Calculated properties

Task: estimate the r²SCAN result for Cl trapped at a vacancy of Si in NiSi (Pnma) (Cl next to 6 Ni).
Answer: minimum Cl-Ni distance 2.22 Å and Cl–vacancy distance (vacancy on the nearest ideal Si site) 0.28 Å